Calculated properties

At the r²SCAN level, Al2In4PAs5 (P3m1) shows an effective mass of electrons of 0.07 mₑ.
According to DFT-LDA, Li2K2SeS (Imma) has an effective mass of electrons of 0.30 mₑ.
According to GGA-PBEsol, CdIn2GeO6 (R3) has an effective mass of electrons of 0.16 mₑ.
At the r²SCAN level, TlIrZrMg (F-43m) shows an effective mass of electrons of 1.06 mₑ.
At the HISS level, PbHgS2 (P3m1) shows an effective mass of electrons of 0.23 mₑ.
According to DFT-LDA, BeInAlSe4 (I-4) has an effective mass of electrons of 0.17 mₑ.
According to HSE, VSrNO2 (P4mm) (remark: doubtful) has an effective mass of electrons of 0.68 mₑ.
At the AM05 level, Ag2SiS3 (Cc) shows an effective mass of electrons of 0.21 mₑ.
According to r2SCAN+rVV10, Zn2Be3O5 (R3m) has an effective mass of electrons of 0.57 mₑ.
At the MS1 level, NaLaOSe (P4/nmm) (remark: doubtful) shows an effective mass of electrons of 1.48 mₑ.
According to GGA-PBEsol, Mg5HgO6 (C2/m) has an effective mass of electrons of 0.29 mₑ.
According to r2SCAN+D3(BJ), InGaI6 (C2) has an effective mass of electrons of 0.92 mₑ.
According to DFT-LDA, RhNaRb2F6 (Fm-3m) has an effective mass of electrons of 1.75 mₑ.
At the GGA-PBEsol level, BaSbAuTe3 (P21/m) (remark: doubtful: the gap is so narrow that the bands may be inverted) shows an effective mass of electrons of 0.20 mₑ.
At the r2SCAN+D4+SOC level, ZnAt2 (P42/nmc) shows an effective mass of electrons of 0.12 mₑ.
At the GGA-PBEsol level, Al2In2P3Sb (Cm) shows an effective mass of electrons of 0.12 mₑ.